First-principles data

Task: estimate the r²SCAN result for Hg substituting for In in InGaAl4Sb6 [Pm] (1 in 4) (remark: doubtful).
Answer: substitution energy 1.02 eV

Task: estimate the r²SCAN+SOC result for substitutional sulfur on the selenium site (site 1 of 2) in MgScSe₂ [R3m, rhombohedral] (1 in every 14 substituted) (remark: doubtful: it includes the strain energy of another functional's geometry).
Answer: substitution energy -0.40 eV